First-principles data

DD-RSH-CAM run on B-Nb2O5 [C2/c], Se on O's site, on the 8f site with 2 Nb neighbours at a mean 1.94 Å finished: closest selenium–oxygen distance, charge state +6 = 1.63 Å, off-centre displacement of the Se atom at charge +6 = 1.47 Å, closest selenium–oxygen distance, charge state +4 = 1.71 Å, off-centre displacement of the Se atom at charge +4 = 1.36 Å, closest selenium–niobium distance, charge state 0 = 2.30 Å, off-centre displacement of the Se atom at charge 0 = 0.61 Å
DD-RSH-CAM run on zircon-type ZrSiO₄, Se at the O position (Se_O) (remark: this charge state isn't settled) finished: closest selenium–oxygen distance, charge state +6 = 1.62 Å, off-centre displacement of the Se atom at charge +6 = 1.53 Å, closest selenium–oxygen distance, charge state +4 = 1.69 Å, off-centre displacement of the Se atom at charge +4 = 1.15 Å, closest selenium–oxygen distance, charge state +3 = 1.73 Å, off-centre displacement of the Se atom at charge +3 = 0.91 Å